Computed values

Ta2CoP (Amm2) was studied in r2SCAN meta-GGA, where its V<sub>zz</sub> at the Co nucleus equals -0.79 ×10²¹ V/m², its electric field gradient asymmetry η at the cobalt nucleus equals 0.15, its magnitude of the Co quadrupole coupling constant equals 8.04 MHz, its highest nuclear quadrupole resonance frequency of cobalt equals 1.72 MHz, its V<sub>zz</sub> at the P nucleus equals -1.49 ×10²¹ V/m² and its electric field gradient asymmetry η at the phosphorus nucleus equals 0.44. CaAg<sub>2</sub>Al<sub>3</sub> (P6/mmm, No. 191) was studied in r2SCAN meta-GGA, where its V<sub>zz</sub> at the Al nucleus equals -0.65 ×10²¹ V/m², its electric field gradient asymmetry η at the aluminum nucleus equals 0.10, its magnitude of the Al quadrupole coupling constant equals 2.31 MHz and its highest nuclear quadrupole resonance frequency of aluminum equals 0.693 MHz. Within r2SCAN meta-GGA, V<sub>3</sub>AsTe<sub>3</sub> (P6<sub>3</sub>/m, No. 176) is found to have a V<sub>zz</sub> at the V nucleus of 1.35 ×10²¹ V/m², an electric field gradient asymmetry η at the vanadium nucleus of 0.64, a magnitude of the V quadrupole coupling constant of 1.70 MHz, a highest nuclear quadrupole resonance frequency of vanadium of 0.349 MHz, a V<sub>zz</sub> at the As nucleus of -2.29 ×10²¹ V/m² and an electric field gradient asymmetry η at the arsenic nucleus of 0.00. Within r2SCAN meta-GGA, SrSc<sub>4</sub>Au<sub>5</sub> (P4/mmm, No. 123) is found to have a V<sub>zz</sub> at the Sr nucleus of -8.43 ×10²¹ V/m², an electric field gradient asymmetry η at the strontium nucleus of 0.00, a magnitude of the Sr quadrupole coupling constant of 62.2 MHz and a highest nuclear quadrupole resonance frequency of strontium of 10.4 MHz. Within r2SCAN meta-GGA, Hf6IrTe2 (P-62m) is found to have a V<sub>zz</sub> at the Te nucleus of -9.08 ×10²¹ V/m² and an electric field gradient asymmetry η at the tellurium nucleus of 0.00. Within r2SCAN+rVV10, CaLa<sub>2</sub>InN (P4/mmm, No. 123) is found to have a V<sub>zz</sub> at the N nucleus of 1.98 ×10²¹ V/m², an electric field gradient asymmetry η at the nitrogen nucleus of 0.00, a magnitude of the N quadrupole coupling constant of 0.978 MHz and a highest nuclear quadrupole resonance frequency of nitrogen of 0.734 MHz. KAg<sub>2</sub>Zn<sub>2</sub>Cl<sub>7</sub> (R32, No. 155) was studied in r2SCAN+rVV10, where its V<sub>zz</sub> at the Zn nucleus equals 1.84 ×10²¹ V/m², its electric field gradient asymmetry η at the zinc nucleus equals 0.00, its magnitude of the Zn quadrupole coupling constant equals 5.42 MHz and its highest nuclear quadrupole resonance frequency of zinc equals 1.62 MHz. Within r2SCAN meta-GGA, SrMg<sub>3</sub>Ga (P2<sub>1</sub>/m, No. 11) is found to have a V<sub>zz</sub> at the Sr nucleus of 3.84 ×10²¹ V/m², an electric field gradient asymmetry η at the strontium nucleus of 0.16, a magnitude of the Sr quadrupole coupling constant of 28.3 MHz, a highest nuclear quadrupole resonance frequency of strontium of 4.71 MHz, a V<sub>zz</sub> at the Ga nucleus of -2.88 ×10²¹ V/m² and an electric field gradient asymmetry η at the gallium nucleus of 0.49. Within r2SCAN meta-GGA, Ba<sub>2</sub>Pt<sub>4</sub>AuIn<sub>3</sub> (P-4m2, No. 115) is found to have a V<sub>zz</sub> at the Ba nucleus of 0.33 ×10²¹ V/m², an electric field gradient asymmetry η at the barium nucleus of 0.61, a magnitude of the Ba quadrupole coupling constant of 1.88 MHz and a highest nuclear quadrupole resonance frequency of barium of 0.996 MHz. Within r2SCAN meta-GGA, LiPuN2 (I41/amd) is found to have a V<sub>zz</sub> at the Li nucleus of 0.25 ×10²¹ V/m², an electric field gradient asymmetry η at the lithium nucleus of 0.00, a magnitude of the Li quadrupole coupling constant of 0.238 MHz, a highest nuclear quadrupole resonance frequency of lithium of 0.119 MHz, a V<sub>zz</sub> at the N nucleus of -1.56 ×10²¹ V/m² and an electric field gradient asymmetry η at the nitrogen nucleus of 0.13. C<sub>12</sub>H<sub>8</sub>Br<sub>2</sub>CoN<sub>4</sub> (Pnnm, No. 58) was studied in r2SCAN+rVV10, where its V<sub>zz</sub> at the Co nucleus equals 10.9 ×10²¹ V/m², its electric field gradient asymmetry η at the cobalt nucleus equals 0.93, its magnitude of the Co quadrupole coupling constant equals 110 MHz, its highest nuclear quadrupole resonance frequency of cobalt equals 21.5 MHz, its V<sub>zz</sub> at the Br nucleus equals -15.8 ×10²¹ V/m² and its electric field gradient asymmetry η at the bromine nucleus equals 0.15. Zn<sub>3</sub>MnCr<sub>8</sub>Te<sub>16</sub> (R3m, No. 160) was studied in r2SCAN+rVV10, where its V<sub>zz</sub> at the Mn nucleus equals -0.12 ×10²¹ V/m², its electric field gradient asymmetry η at the manganese nucleus equals 0.00, its magnitude of the Mn quadrupole coupling constant equals 0.992 MHz and its highest nuclear quadrupole resonance frequency of manganese equals 0.298 MHz.